formula; symmetry; case; method; calculated band gap [eV]
strontium dioxide; C2/c; (001) in-plane biaxial strain of -0.75%; HSE06; 5.00
BaCaC2O6; P21/m; -; r²SCAN+rVV10; 5.35
CaSrGe; F-43m; -; HSE06; 0.93
CaYIr4; F-43m; (001) in-plane biaxial strain of +1%; r2SCAN; 0.00
Ca2IrPt3; R-3m; -; r²SCAN+SOC; 0.00
Ni5PdSn2; I4/mmm; -; PBEsol; 0.00
Sr3SSe2; Immm; -; GLLB-SC; 4.54
Rh2Cu3; R-3m; (0001) in-plane biaxial strain of +1%; HSE03; 0.00
AgCaAsS4; I-4; -; HSE06; 2.73
Ba4Po3Te; Pm-3m; -; HSE06; 2.12
K2NiF4-type calcium orthosilicate; -; (100) in-plane biaxial strain of +2%; HSE06; 6.07
PNSe; I212121; -; DD-r²SCANH; 3.32